Calculations on NH adsorbed on bare Ge(100), with buckled dimers (p(2×2)) (coverage 0.78 per nm², intact) with r2SCAN+rVV10 (remark: at best metastable, as a reacted form is lower in r2SCAN+rVV10) yield a shortest N-Ge bond length between adsorbate and surface of 1.82 angstrom and a largest change in N-H bond length on adsorption of -0.020 angstrom.